At the MACE-MPA-0 (machine-learned potential) level, Mn3Co13 [Cmm2, orthorhombic] shows a formation energy of 0.03 eV/atom.